Simulation summary

TASK on r2SCAN+rVV10 geometries run on 2H-WS2 (P63/mmc) with Nb on 12.5% of the W sites (2.3×10²¹ cm⁻³), bulk layered crystal, periodic array of neutral dopants, at the undoped r2SCAN+rVV10 lattice, no spin-orbit coupling (remark: the same calculation in HSE06 missed its lab check) finished: optical effective mass (undoped host with as many holes in rigid bands) = 0.829 m_e, unscreened plasma energy (undoped host with as many holes in rigid bands) = 1.96 eV
DFT (r2SCAN) run on Si3Ge (P-4m2) with a substitutional In concentration of 3.8×10²⁰/cm³ (1.04% of Si lattice sites), ordered alloy, periodic array of neutral dopants, site beside 2 Si and 2 Ge, at the undoped r2SCAN lattice, site symmetry mm2, no spin-orbit coupling (remark: the same calculation in HSE06 missed its lab check; another form is close in energy, and other methods may prefer it) finished: optical effective mass (undoped host with as many holes in rigid bands) = 0.324 m_e, unscreened plasma energy (undoped host with as many holes in rigid bands) = 1.27 eV
LAK on r2SCAN geometries run on Si3Ge (P-4m2) with a substitutional Al concentration of 3.8×10²⁰/cm³ (1.04% of Si lattice sites), ordered alloy, periodic array of neutral dopants, site beside 2 Si and 2 Ge, at the undoped r2SCAN lattice, site symmetry mm2, no spin-orbit coupling (remark: the same calculation in HSE06 missed its lab check; another form is close in energy, and other methods may prefer it) finished: optical effective mass (undoped host with as many holes in rigid bands) = 0.340 m_e, unscreened plasma energy (undoped host with as many holes in rigid bands) = 1.24 eV
HSE06 on r2SCAN geometries run on bulk SiGe (F-43m) in which Bi substitutes for 6.25% of the Ge (N_Bi = 1.5×10²¹ cm⁻³), atomically ordered alloy, neutral dopants on a regular lattice, r2SCAN cell of the dopant-free crystal, SOC off (remark: this method missed its lab check; the sampled k-points may miss some valleys) finished: optical effective mass (undoped host with as many electrons in jellium) = 0.374 m_e, unscreened plasma energy (undoped host with as many electrons in jellium) = 2.32 eV
DFT (r2SCAN) run on Si3Ge (P-4m2) containing 1.5×10²¹ As atoms/cm³ in place of 12.5% of the Ge atoms, atomically ordered alloy, neutral dopants on a regular lattice, r2SCAN cell of the dopant-free crystal, SOC off (remark: the same calculation in HSE06 missed its lab check; the sampled k-points may miss some valleys) finished: optical effective mass (undoped host with as many electrons in jellium) = 0.461 m_e, unscreened plasma energy (undoped host with as many electrons in jellium) = 2.12 eV
TASK on r2SCAN geometries run on Si3Ge (P-4m2) with a substitutional Ga concentration of 3.8×10²⁰/cm³ (3.12% of Ge lattice sites), atomically ordered alloy, neutral dopants on a regular lattice, r2SCAN cell of the dopant-free crystal, SOC off (remark: the same calculation in HSE06 missed its lab check) finished: optical effective mass (undoped host with as many holes in rigid bands) = 0.295 m_e, unscreened plasma energy (undoped host with as many holes in rigid bands) = 1.33 eV
LAK on r2SCAN geometries run on bulk SiGe (F-43m) in which In substitutes for 6.25% of the Si (N_In = 1.5×10²¹ cm⁻³), atomically ordered alloy, neutral dopants on a regular lattice, r2SCAN cell of the dopant-free crystal, SOC off (remark: the same calculation in HSE06 missed its lab check) finished: optical effective mass (undoped host with as many holes in rigid bands) = 0.363 m_e, unscreened plasma energy (undoped host with as many holes in rigid bands) = 2.36 eV
LAK on r2SCAN geometries run on P-doped SiGe (F-43m, 3.7×10²⁰ cm⁻³, 1.56% of Si sites substituted), atomically ordered alloy, neutral dopants on a regular lattice, r2SCAN cell of the dopant-free crystal, SOC off (remark: the same calculation in HSE06 missed its lab check) finished: optical effective mass (undoped host with as many electrons in rigid bands) = 0.338 m_e, unscreened plasma energy (undoped host with as many electrons in rigid bands) = 1.22 eV
DFT (r2SCAN) run on 3C-SiC (space group F-43m) with 1.56% of the C atoms replaced by N (7.6×10²⁰ cm⁻³), periodic neutral impurities, r2SCAN lattice of the undoped host, spin-orbit coupling neglected (remark: the same calculation in HSE06 missed its lab check) finished: optical effective mass (undoped host with as many electrons in rigid bands) = 0.343 m_e, unscreened plasma energy (undoped host with as many electrons in rigid bands) = 1.74 eV
HSE06 on r2SCAN geometries run on B-doped Si (Fd-3m, 9.2×10²⁰ cm⁻³, 1.85 at.% substitutional B), periodic neutral impurities, r2SCAN lattice of the undoped host, spin-orbit coupling neglected (remark: this method missed its lab check) finished: optical effective mass (undoped host with as many holes in rigid bands) = 0.376 m_e, unscreened plasma energy (undoped host with as many holes in rigid bands) = 1.84 eV
DFT (r2SCAN) run on 4H-SiC (P63mc) with As on 2.78% of the Si sites (1.3×10²¹ cm⁻³), periodic array of neutral dopants, site beside 4 C (quasi-cubic), at the undoped r2SCAN lattice, site symmetry 3m, no spin-orbit coupling (remark: the same calculation in HSE06 missed its lab check; another form is close in energy, and other methods may prefer it) finished: optical effective mass (undoped host with as many electrons in rigid bands) = 0.443 m_e, unscreened plasma energy (undoped host with as many electrons in rigid bands) = 2.04 eV
HSE06 on r2SCAN geometries run on Si3Ge (P-4m2) with Sb on 12.5% of the Ge sites (1.5×10²¹ cm⁻³), ordered alloy, periodic array of neutral dopants, at the undoped r2SCAN lattice, no spin-orbit coupling (remark: this method missed its lab check; the sampled k-points may miss some valleys) finished: optical effective mass (undoped host with as many electrons in jellium) = 0.438 m_e, unscreened plasma energy (undoped host with as many electrons in jellium) = 2.18 eV
TASK on r2SCAN+rVV10 geometries run on 2H-MoS2:V (P63/mmc, [V] = 7.7×10²⁰ cm⁻³, 4.17% of Mo sites), bulk layered structure, periodically repeated neutral impurities, r2SCAN+rVV10 lattice of the pure host, spin-orbit coupling not included (remark: the same calculation in HSE06 missed its lab check) finished: optical effective mass (undoped host with as many holes in jellium) = 0.824 m_e, unscreened plasma energy (undoped host with as many holes in jellium) = 1.13 eV
DFT (r2SCAN) run on Sb-substituted 4H-SiC (P63mc, 2.08% of C atoms replaced, dopant density 1.0×10²¹ cm⁻³), charge-neutral periodic doping, hexagonal site bonded to 4 silicon atoms, cell fixed to the undoped r2SCAN lattice, dopant site symmetry 3m, no spin-orbit interaction (remark: the same calculation in HSE06 missed its lab check; another form is close in energy, and other methods may prefer it) finished: optical effective mass (undoped host with as many electrons in rigid bands) = 0.430 m_e, unscreened plasma energy (undoped host with as many electrons in rigid bands) = 1.80 eV
TASK on r2SCAN+rVV10 geometries run on substitutionally doped 2H-MoSe2 (P63/mmc, Re on Mo, site fraction 12.5%, N_Re = 2.0×10²¹ cm⁻³), bulk layered structure, periodically repeated neutral impurities, r2SCAN+rVV10 lattice of the pure host, spin-orbit coupling not included (remark: the same calculation in HSE06 missed its lab check; the sampled k-points may miss some valleys) finished: optical effective mass (undoped host with as many electrons in jellium) = 0.848 m_e, unscreened plasma energy (undoped host with as many electrons in jellium) = 1.81 eV
HSE06 on r2SCAN geometries run on bulk SiGe (F-43m) in which Bi substitutes for 6.25% of the Si (N_Bi = 1.5×10²¹ cm⁻³), atomically ordered alloy, neutral dopants on a regular lattice, r2SCAN cell of the dopant-free crystal, SOC off (remark: this method missed its lab check; the sampled k-points may miss some valleys) finished: optical effective mass (undoped host with as many electrons in jellium) = 0.374 m_e, unscreened plasma energy (undoped host with as many electrons in jellium) = 2.32 eV